Simulation summary

1. La₃AlO (Cmcm): DFT (PBEsol) density of states within about 0.4 eV of the Fermi level 0.876 states/eV per atom